With optB86b-vdW, we obtain for tetragonal SrBiCuO2S (#129) a volume of 17.8 Å³/atom. Calculations on the (101) surface of V3Co2B4 (Immm) with DFT (r2SCAN) yield a surface energy of 3.03 J/m2.